First-principles data

According to rev-vdW-DF2, NiF* → Ni* + F* on NiSi(111) (Ni/Si termination) (remark: this method puts whole depositions too far uphill; a bond is so stretched that an adsorbate may be little more than its pieces) has a reaction energy (each species adsorbed separately) of -1.00 eV.
According to optB86b-vdW, an antiparallel ZrSe2 homobilayer with the stacking sequence AbC AcB (at +2% biaxial strain, sites lettered from the bottom, anions in capitals) (remark: not checked against measurements) has an electrostatic potential step (vacuum above minus below) of 69.7 mV, an interlayer shear mode of rigid layers of 13.5 cm-1, an interlayer breathing mode of rigid layers of 31.6 cm-1 and a mean electrostatic potential at the upper layer's atoms minus the lower's of 59.1 mV.
At the HSE06 on r²SCAN geometries level, a Ga atom (bonded to 4 O; 3.24 Å from the defect) at an O vacancy holding one H (charge -1; as H on metal; the missing O was bonded to 2 Ga and 1 Zn; nearest metals Zn at 1.2 Å, Ga at 1.8 Å, Ga at 2.2 Å, Zn at 3.1 Å and Zn at 3.6 Å) in amorphous indium gallium zinc oxide with an atomic ratio of In:Ga:Zn = 1:3:2 (remark: such values missed their lab check; a learned potential made the glass; metals trap two of the electrons, and in HSE06 such forms are almost never as stable as charge +1; includes a lasting rearrangement of the glass) shows a quadrupole coupling C_Q of ⁷¹Ga of -18.9 MHz.
According to binary-encounter-Bethe (BEB) theory on Hartree-Fock orbitals with an ωB97M-V threshold, gaseous ReO2(NMe2) (name: (dimethylamido)dioxorhenium) (remark: not checked against measurements; Hartree-Fock's electronic state may differ from DFT's) has a peak total electron-impact ionization cross section of 13.9 Å² and an electron energy at the peak of the ionization cross section of 85 eV.